Calculated properties

| crystal | space group | theory | calculated least direct gap [eV] | density [g/cm³] | energy above competing phases [meV/atom] |
|---|---|---|---|---|---|
| Cs2NaInP2 | Ibam | HSEsol | 2.04 | 4.25 | -73 |